Computed values

Mg2AsTe2 (P63/mmc), pressurized to 3 GPa by TPSS => V/N 24.0 Å³/atom
SnHgSeTe (R3m) by LDA => second-order elastic constant C13 50.55 GPa, second-order elastic constant C33 77.95 GPa, second-order elastic constant C44 19.51 GPa, Poisson's ratio from the Hill-averaged bulk and shear moduli 0.363, longitudinal wave velocity of the polycrystalline aggregate 3.188 km/s, isotropic aggregate V_S 1.478 km/s